Calculations on Bi replacing Ti (Bi(Ti)) in orthorhombic Ti₂HfCN₂ in Immm (10% Bi doping) with r2SCAN yield a lattice parameter along the a axis of 3.137 angstrom, a b lattice parameter of 4.481 angstrom, a unit-cell parameter c of 9.374 angstrom, an average bond length at the dopant site (6 nearest neighbors) of 2.362 angstrom and a ΔV_atom/V_atom of 4.501 %.